Computed values

Within LAK on r²SCAN geometries, an O atom (bonded to 2 Ga and 1 Zn; 2.71 Å from the defect) at an O vacancy holding two H (charge +2; as one H on metal and a hydroxyl; the missing O was bonded to 2 Ga and 1 Zn; nearest metals Ga at 1.7 Å, Ga at 1.9 Å, In at 4.0 Å, Ga at 4.0 Å and Zn at 4.2 Å) in amorphous InGaZnO4 of low density (5.24 g/cm³) (remark: such values missed their lab check; a learned potential made the glass) is found to have a ¹⁷O QCC (C_Q) of 4.41 MHz.